First-principles data

tetragonal Br6K2PbSn in P4/mmm, pressure: 1 GPa by DFT-PBE → electron effective mass 0.15 m0